Zn₂(NH₂)F₃ [P2₁/m]
functional: QSGW
calculated band gap: 8.07 eV

BaRhSi [P4/nmm]
functional: DFT (r2SCAN)
remark: the magnetic order is undecided
net magnetic moment: 0.12 μB/atom

MgAlSi₂Te₆ [P312]
functional: DFT (r2SCAN)
shear modulus: 8 GPa
Young's modulus: 20 GPa

monoclinic WO₂
functional: DFT (r2SCAN)
net magnetic moment: 0.00 μB/atom

Nb₂Mo₂O₁₁ [Imm2]
functional: DFT (r2SCAN)
electronic permittivity by r2SCAN: 4.90

MnO [P4₂/mnm]
functional: DFT (r2SCAN)
density: 4.36 g/cm³
energy above competing phases: 34 meV/atom
cohesive energy: 4.90 eV/atom
measured: MnO (cubic, Fm-3m): cohesive energy 4.76 eV per atom (atomization enthalpy at 298 K, thermochemical cycle); MnO (manganosite, periclase group, Fm-3m): density 5.365 g/cm³

ZrNb3C4 [R-3m]
functional: DFT (r2SCAN)
density: 7.44 g/cm³
energy above competing phases: 9 meV/atom
cohesive energy: 7.67 eV/atom
states at Fermi level: 0.34 per eV per atom

Co₇Ge [Pmm2]
functional: DFT (r2SCAN)
bulk modulus: 206 GPa